Computed values

When RhPtP [No. 54] is calculated with r2SCAN, the Rh 4d orbital occupancy per atom is 8.2, the occupied Rh 4d band center relative to the Fermi level is -3.72 eV, the Pt 5d orbital occupancy per atom is 8.8, the occupied Pt 5d band center relative to the Fermi level is -4.46 eV, the P 3p orbital occupancy per atom is 3.4 and the occupied P 3p band center relative to the Fermi level is -6.62 eV. We ran r²SCAN+rVV10 on ZnS2O6F2 [No. 147] and found that its electron effective mass is 0.64 m0. We ran r2SCAN on VFe2Pd5 [No. 55] and found that its average Bader volume per V atom is 10.2 Å³, its average Bader volume per Fe atom is 11.3 Å³ and its average Bader volume per Pd atom is 16.2 Å³. We ran r²SCAN+rVV10 on Rb2NbSe2S [No. 12] and found that its formation energy from the elements is -1.3 eV per atom. We ran r2SCAN on BaPdAl4 [No. 51] and found that its formation energy from the elements is -0.5 eV per atom. When RbPbLaCl6 [P-31c] is calculated with r²SCAN+rVV10, the compression modulus is 15 GPa. We ran r2SCAN on AgAu3ZnGa [No. 11] and found that its R(450 nm) is 70 %, its R(550 nm) is 76 %, its R(633 nm) is 77 % and its R(650 nm) is 77 %. When Rb4CdV5O15Cl [P4] is calculated with r2SCAN, the splitting of the top two valence bands is 0.02 eV. We ran HSE06 on LiMnO(AsO4) [P-1] and found that its theoretical minimum vertical gap between the valence and conduction bands is 2.84 eV. We ran r2SCAN on ScCr6Si6 [P6/mmm] and found that its stiffness coefficient c11 is 376 GPa, its stiffness coefficient c12 is 114 GPa, its stiffness coefficient c13 is 95.6 GPa, its stiffness coefficient c33 is 488 GPa and its stiffness coefficient c44 is 124 GPa. When NASICON-type LiZr2(PO4)3 [No. 167] is calculated with r²SCAN with spin–orbit coupling, the valence-band spin-splitting energy is 0.00 meV, the spin-splitting parameter α of the valence band is 0.00 eV Å, the spin-orbit-induced spin splitting in the conduction band is 0.00 meV and the spin-splitting coefficient αCB is 0.00 eV Å. When FeIr [No. 221] is calculated with r2SCAN, the average Fe Bader charge is 0.84 e and the average Ir Bader charge is -0.84 e.